DFT results

compound  symmetry  functional  remark  result
MgAuF5  P-1  PET-MAD-S 1.6 (machine-learned potential)  -  lowest optical phonon at the zone centre (negative if imaginary) 131.0 cm⁻¹
Cs3RhF6  C2/m  optPBE-vdW  doubtful  mean electron mass 2.24 electron masses